DFT results

crystal  symmetry  system  theory  remark  m_e* [m_e]  experiment
Na₂Li₂Se₃S  P3m1, No. 156  -  GGA-PBE  -  0.27  -
2H-stannic sulfide  -  freestanding sheet, layer count 2  GLLB-SC  doubtful: differences from other cells or methods may come from unequal k-meshes, smearings or other settings  0.43  -
ordered Sc₀.₅In₀.₅N  P3m1, No. 156  -  GGA-PBEsol  -  0.20  -
TiSiO₄ (titanium orthosilicate)  I4₁md, No. 109  -  r²SCAN  -  2.23  -
Ga₆Sb₄AsP  Cm, No. 8  -  r2SCAN+D3(BJ)-ATM  -  0.04  -
In₄Te₂SeS  Cm, No. 8  freestanding sheet, layer count 2  rev-vdW-DF2  -  0.15  -
BeAl2O4  P21/m  -  GGA-PBEsol  -  0.43  -
rhombohedral moly disulfide  -  -  LDA  -  0.60  MoS2 (P63/mmc): electron mass 0.85 m_e (approximate, electron-doped surface layer, density of order 1e13 cm-2, ARPES)
SnSi₅  P2₁/m, No. 11  -  mBJ  -  0.30  -
Ge₂Sb₂Se₅  P3̄m1, No. 164  -  r²SCAN  -  0.16  -
Al4PAs3  Cm  -  LDA  doubtful  0.36  -
Y₄O₄Br₃Cl  I4mm, No. 107  -  GGA-PBE  -  0.60  -
K₂Mg₂SbAs  Imma, No. 74  -  r²SCAN  -  0.18  -
brizziite (sodium metaantimonate)  -  -  GGA-PBE  -  0.39  -
ordered Sn₀.₂₅Ge₀.₁₂₅Si₀.₆₂₅  Amm2, No. 38  -  r2SCAN+rVV10  doubtful: the gap is so narrow that the bands may be inverted  0.27  -
In₄Al₃GaP₆As₂  Pm, No. 6  -  PW91  -  0.07  -